An osmium atom occupying a silicon lattice site in beta-silicon nitride (charge state -1, total spin 1/2, point group approx. Cs) was studied in r2SCAN on HSE06 geometries, where its sum of N atomic spin populations equals 0.29 electrons, its sum of Os atomic spin populations equals 0.63 electrons and its sum of Si atomic spin populations equals 0.08 electrons.